We ran DFT (PBEsol) on orthorhombic GeSiO4 (space group Cmmm) and found that its maximum first-shell Si–neighbour separation r_max is 1.800 angstrom. When monoclinic Sb4S3Se3 (space group P2/m) is calculated with r2SCAN+D3(BJ), the ρ is 5.211 g/cm^3, the nearest-neighbor distance averaged over all atoms is 2.717 angstrom, the cell length a is 6.822 angstrom, the unit-cell parameter b is 3.953 angstrom, the c-axis lattice parameter is 9.692 angstrom and the lattice angle β of the conventional cell is 90.88 deg.